DFT results

With HSE06 hybrid DFT, we obtain for O-vacancy defect near the interface between GeO2 and Ge(001) (1.9 Å into the amorphous GeO2 from interface 1, at a site bonded to 2 Ge) (remark: one site in one model; shallow levels aren't counted) a stable charge q for EV ≤ EF ≤ EC of Ge of 0.00 e.

Calculations on an O vacancy near the interface of SiO2 on Ge(001) (2.8 Å into the amorphous SiO2 from interface 2, at a site bonded to 2 Si) with TASK (remark: one site in one model; shallow levels aren't counted) yield a stable charge q for EV ≤ EF ≤ EC of Ge of 0.00 e.